Calculated properties

[LDA] tetragonal NiCuYBaO5 (P4mm): density of states within about 0.4 eV of the Fermi level = 0.435 states/eV per atom